DFT results

We ran DD-RSH-CAM on Na at the Cd position (NaCd) in cubic CdTe (remark: a lower state may be missing; a charge may not be stable; a further charge may be stable; this method missed its lab check) and found that its highest stable charge is 1 e and its lowest stable charge is -1 e.

When Si on S's site in Zn4SeS3 (P-43m) (an ordered alloy) is calculated with HSE06 (remark: a further charge may be stable), the highest stable charge is 4 e and the lowest stable charge is -2 e.

When Au on Hf's site in HfSiO4 (I41/amd) is calculated with HSE06 (remark: a charge may not be stable; the carriers may be the host's own), the highest stable charge is 3 e.

When Pt at an interstitial site (Pt_i) in rhombohedral MoS2 is calculated with r2SCAN+rVV10 with HSE06 band edges (remark: a lower state may be missing; a further charge may be stable; a charge may not be stable), the highest stable charge is 1 e and the lowest stable charge is 0.00 e.

When As at the Pb position (AsPb) in clausthalite (PbSe) is calculated with HSE06 (remark: this method missed its lab check), the highest stable charge is 1 e and the lowest stable charge is 0.00 e.

We ran HSE06 on Na at the Ga position (NaGa) in ordered Ga0.875Al0.125As (No. 216) (an ordered alloy, on the 24g site with 4 As neighbours at a mean 2.46 Å) (remark: a lower state may be missing; a further charge may be stable) and found that its highest stable charge is 0.00 e and its lowest stable charge is -2 e.

When Zr on Ga's site in GaAl3P4 (P-43m) (an ordered alloy) is calculated with r2SCAN with HSE06 band edges (remark: a further charge may be stable; this method missed its lab check), the highest stable charge is 1 e and the lowest stable charge is 0.00 e.

When Ar at an interstitial site (Ar_i) in Aurivillius-phase SrBi2Ta2O9 (No. 36) is calculated with DD-RSH-CAM (remark: the carriers may be the host's own; a lower state may be missing; the guest may have taken a host atom's site; this method missed its lab check), the highest stable charge is 2 e.